Compound & Case & Theory & Remark & Result \\
\hline
gas-phase reaction AlH2F → AlF + H2 & - & ωB97M-V & this method missed its lab check on main-group barriers; the program warned about an electronic state & activation enthalpy ΔH‡ at 298 K, one step 345.9 kJ mol⁻¹; one-step entropy of activation (298 K, 1 bar) 6 J/(mol K) \\
the gas-phase reaction ReF6 + NH3 → ReF5(NH2) + HF & - & ωB97M(2)//PBE0-D3(BJ) & not checked against measurements; spin-orbit coupling is treated only roughly; the barrier from the reactants' complex may be much higher & one-step barrier height in enthalpy at 298 K with respect to the free reactants 67.4 kJ mol⁻¹ \\
vapor-phase SiF$_{2}$ insertion into a bond of Zn(CH$_{3}$)$_{2}$ producing Zn(SiF$_{2}$CH$_{3}$)(CH$_{3}$) & - & r²SCAN-D4//ωB97X-D3(BJ) & the same calculation in ωB97M-V missed its lab check on activation energies & enthalpy of the singlet transition state relative to the separated reactants at 298 K -24.3 kJ mol⁻¹ \\
the gas-phase oxidative addition Rh(acac)(cod) + Si2H6 → Rh(SiH3)2(acac)(cod) & acac: acetylacetonate, cod: 1,5-cyclooctadiene & PBE0-D3(BJ)//ωB97X-D3(BJ) & the same calculation in ωB97M-V missed its lab check on activation energies & enthalpy of the singlet transition state relative to the separated reactants at 298 K 42.7 kJ mol⁻¹ \\
the gas-phase reaction V(NEtMe)4 → V(NHMe)(NEtMe)3 + C2H4 & - & ωB97M(2)//PBE0-D3(BJ) & not checked against measurements & ΔH‡_298K for a single step 270.3 kJ mol⁻¹ \\
gas-phase reaction SiCl3(CH2CH2CH3) + HOSiH2OSiH2OH → SiCl2(CH2CH2CH3)(OSiH2OSiH2OH) + HCl & path: proton relay through the neighboring OH; second reactant: a molecular model of a pair of neighbouring silanols; surface modeled: silica & ωB97M-V//ωB97X-D3(BJ) & not checked against measurements; the direct proton transfer may be lower; part of the path wasn't followed, so the barrier may be higher & enthalpy of the singlet transition state relative to the separated reactants at 298 K 57.1 kJ mol⁻¹ \\
gas-phase reaction Ti(iPr)(OMe)3 → TiH(OMe)3 + propene & - & ωB97M-V//PBE0-D3(BJ) & not checked against measurements & ΔH‡_298K for a single step 147.4 kJ mol⁻¹; one-step activation free energy at 298 K and 1 bar 153 kJ mol⁻¹; one-step activation free energy at 500 K and 1 bar 155 kJ mol⁻¹; one-step activation free energy at 700 K and 1 bar 156 kJ mol⁻¹ \\
gas-phase reaction CoF2 + SiH4 → CoHF + SiH3F & - & ωB97M-V//PBE0-D3(BJ) & not checked against measurements; oxidative addition wasn't searched & one-step barrier height in enthalpy at 298 K with respect to the free reactants 18.9 kJ mol⁻¹; single-step Gibbs energy of the transition state relative to separated reactants at 298 K and 1 bar 53 kJ mol⁻¹; single-step Gibbs energy of the transition state relative to separated reactants at 500 K and 1 bar 77 kJ mol⁻¹; single-step Gibbs energy of the transition state relative to separated reactants at 700 K and 1 bar 102 kJ mol⁻¹ \\
gas-phase reaction SiMe3(NEt2) + NH3 → SiMe3(NH2) + HNEt2 & - & ωB97M-V//PBE0-D3(BJ) & not checked against measurements; the barrier from the reactants' complex may be much higher & one-step barrier height in enthalpy at 298 K with respect to the free reactants 139.8 kJ mol⁻¹; single-step Gibbs energy of the transition state relative to separated reactants at 298 K and 1 bar 189 kJ mol⁻¹; single-step Gibbs energy of the transition state relative to separated reactants at 500 K and 1 bar 223 kJ mol⁻¹; single-step Gibbs energy of the transition state relative to separated reactants at 700 K and 1 bar 256 kJ mol⁻¹ \\
gas-phase reaction AlH3(NMe3) + NH3 → AlH2(NH2)(NMe3) + H2 & - & r²SCAN-D4//PBE0-D3(BJ) & not checked against measurements; the barrier from the reactants' complex may be much higher & one-step barrier height in enthalpy at 298 K with respect to the free reactants 53.6 kJ mol⁻¹ \\
gas-phase reaction Ir(EtCp)(cod) → IrH(cod) + cyclo[C(CHCH3)CHCHCHCH] & cod: 1,5-cyclooctadiene & r²SCAN+rVV10//PBE0-D3(BJ) & the same calculation in ωB97M-V missed its lab check on main-group barriers; the saddle lies below the separated products & activation enthalpy ΔH‡ at 298 K, one step 296.9 kJ mol⁻¹ \\
the gas-phase reaction Sc(OiPr)3 → ScH(OiPr)2 + Me2CO & - & ωB97M-V//PBE0-D3(BJ) & not checked against measurements; the saddle lies below the separated products; a lower saddle may have been missed & ΔH‡_298K for a single step 115.9 kJ mol⁻¹; one-step activation free energy at 298 K and 1 bar 122 kJ mol⁻¹; one-step activation free energy at 500 K and 1 bar 127 kJ mol⁻¹; one-step activation free energy at 700 K and 1 bar 130 kJ mol⁻¹ \\